{"compound": "clean W(110)", "system": "reaction Mo(NtBu)2(NMe2)2 → Mo(NtBu)2(NMe2)* + NMe2* (Mo(NtBu)2(NMe2)2 = bis(tert-butylimido)bis(dimethylamido)molybdenum) at a full inhibitor layer of butanal (bound by butanal → C4H7O* + ½ H2; 4.0 per nm²), less one molecule per cell,, A = 1.48 nm² per cell", "method": "r²SCAN+rVV10", "remark": "the inhibitors move aside, over an unknown barrier", "reacting Mo-N distance at the transition state [Å]": 2.81, "reacting Mo-W distance at the transition state [Å]": 4.59, "reacting N-W distance at the transition state [Å]": 2.11}
{"compound": "clean TiN(100) surface", "system": "reaction [C6H6N]* + MoCl5 → Cl* + [C6H6N]MoCl4 at a full inhibitor layer of aniline (bound by aniline → C6H6N* + ½ H2; 4.5 per nm²), A = 1.78 nm² per cell", "method": "r²SCAN+rVV10", "remark": "other bonds change too", "reacting Mo-N distance at the transition state [Å]": 2.58, "reacting Cl-Ti distance at the transition state [Å]": 2.37, "reacting Mo-Cl distance at the transition state [Å]": 2.49}
{"compound": "a-Si3N4 slab terminated by NH2 (4.3 nm⁻²) and NH (4.3 nm⁻²)", "system": "reaction N-H* + MoCl5 → N-MoCl4* + HCl at a full inhibitor layer of benzoic acid (bound by PhCOOH + NH2* → C7H5O2* + NH3; 4.3 per nm²), less one molecule per cell,, A = 1.16 nm² per cell", "method": "r²SCAN+rVV10", "remark": "one patch of a glass that a learned potential made; the slab has a lower form", "reacting Mo-N distance at the transition state [Å]": 1.97, "reacting N-H distance at the transition state [Å]": 1.49, "reacting Mo-Cl distance at the transition state [Å]": 2.68, "reacting H-Cl distance at the transition state [Å]": 1.43}
{"compound": "amorphous SiO2 with 4.1 OH per nm²", "system": "reaction [C2H2N3]* + Mo(CO)6 → [C2H2N3]Mo(CO)5* + CO at a full inhibitor layer of 1,2,4-triazole (bound by triazole + OH* → C2H2N3* + H2O; 3.4 per nm²), 1.45 nm² cell", "method": "r²SCAN+rVV10", "remark": "an unconfirmed saddle; one patch of a glass that a learned potential made; the slab has a lower form", "reacting Mo-N distance at the transition state [Å]": 2.85, "reacting Mo-C distance at the transition state [Å]": 2.76}
{"compound": "a-Al2O3 with 7.2 F/nm²", "system": "reaction [C6H7N]* + MoO2Cl2 → [C6H7N]·MoO2Cl2 at a full inhibitor layer of aniline (bound by aniline → aniline*; 0.9 per nm²), A = 1.11 nm² per cell", "method": "r²SCAN+rVV10", "remark": "one patch of a glass that a learned potential made; the slab has a lower form", "reacting Mo-N distance at the transition state [Å]": 2.83, "reacting N-Al distance at the transition state [Å]": 2.69}
{"compound": "clean Mo(110)", "system": "reaction Mo(NtBu)2(NMe2)2 → Mo(NtBu)2(NMe2)* + NMe2* (Mo(NtBu)2(NMe2)2 = bis(tert-butylimido)bis(dimethylamido)molybdenum) at a full inhibitor layer of aniline (bound by aniline → C6H6N* + ½ H2; 2.6 per nm²), less one molecule per cell,, A = 1.54 nm² per cell", "method": "r²SCAN+rVV10", "remark": "an unconfirmed saddle", "reacting Mo-N distance at the transition state (shorter of two) [Å]": 2.30, "reacting Mo-N distance at the transition state (longer of two) [Å]": 2.50, "reacting Mo-Mo distance at the transition state [Å]": 3.30}